| Formula | System | Method | Remark | d(H–N) for the bond broken by the reaction [Å] | Bond order (Mayer) of the H–N bond broken on going from reactants to products | H-O bond distance (bond that forms during the reaction) [Å] | Mayer bond order of the new H–O bond made by the reaction | N-O bond distance (bond that forms during the reaction) [Å] | Mayer bond order of the new N–O bond made by the reaction |
|---|---|---|---|---|---|---|---|---|---|
| gas-phase transition state en route from MoO$_{2}$Cl$_{2}$ and NH$_{3}$ to the addition product Mo(NH$_{2}$O)(OH)Cl$_{2}$ | step 1 of 2 along the singlet reaction coordinate | ωB97X-D3(BJ) | spin-contaminated | 1.03 | 0.91 | 2.12 | 0.00 | 3.86 | 0.00 |